H interstitial near the interfaces of HfO2 on SiO2 on Si(001), Δz = 0.7 Å into Si from interface 1 (top (001) face, Si against SiO2), 2 Si bonded in the +1 state, 1 Si in the -1 state by r²SCAN (remark: one site in one model; the same calculation in HSE06 missed its lab check) -> transition level above valence band of Si (+1/-1) 0.66 eV
the gas-phase dissociative electron attachment e⁻ + triaz → (CH3)2CHNNNC(CH3)2 + H⁻, parent molecule: the neutral radical of the 1,3-diisopropyltriazenido ligand by ωB97M-V//ωB97X-D3(BJ) (remark: not checked against measurements) -> thermochemical threshold energy at 0 K 0.69 eV